Computed values

1. InGaNAs in P3m1, trigonal, under biaxial strain of +0.5% in the (11-20) plane: r²SCAN relative change in the (11-20) interplanar spacing -0.369 %
2. lonsdaleite Si, +1% biaxial strain parallel to (10-10), zero out-of-plane strain: LAK calculated direct gap E_g,dir 1.691 eV [experimental value: unstrained Si (Fd-3m): smallest direct gap = 3.4 eV (298 K, at Γ)]
3. ordered Si0.5Ge0.5 in P3m1, trigonal: Tersoff (force field) VRH shear modulus G 56.12 GPa, Young's modulus (Voigt–Reuss–Hill average) 138.3 GPa, elastic constant C11 169.8 GPa, elastic constant C12 48.99 GPa, elastic constant C13 39.87 GPa, elastic constant C33 178.7 GPa
4. ordered Hf0.5Zr0.5O2 in Cmmm, orthorhombic, uniaxial [001] strain of +2%: GW (G₀W₀@PBEsol) calculated E_g 5.24 eV